Calculated properties

## β-Si$_3$N$_4$(0001) surface with 6.0 NH$_2$/nm² and 6.0 NH/nm², reaction N-SiH2(NEt2)* + NH2 → N-SiH2(NEtCHMe)* + NH3 (hydrogen abstraction by a radical; following N-H* + SiH2(NEt2)2 → N-SiH2(NEt2)* + HNEt2; the grafted Si is bonded to one NH of the surface), simulation cell of area 1.50 nm²
HSE06-D3(BJ)//r²SCAN+rVV10 results
lowest unoccupied level of the slab (after the step, with any gaseous product gone, relative to vacuum): -0.91 eV